Calculated properties

crystal  symmetry  theory  density of states at the Fermi level [per eV per atom]
Pt7Ga2Sn  I4/mmm  DFT (r2SCAN)  0.27
Sc5Ir3  C2/m, No. 12  DFT (r2SCAN)  0.66
CaYGa4  I-4m2, No. 119  DFT (r2SCAN)  0.47
ordered Hf0.5Ti0.5Zn  P4/mmm, No. 123  DFT (r2SCAN)  0.24
Pt3GaO8  R-3m  r2SCAN+rVV10  0.51
Ba6PtIn2O  Fm-3m  DFT (r2SCAN)  0.52
Ti6Mn5Rh  Immm, No. 71  DFT (r2SCAN)  0.65
WFe6Al5  Cmmm, No. 65  DFT (r2SCAN)  0.52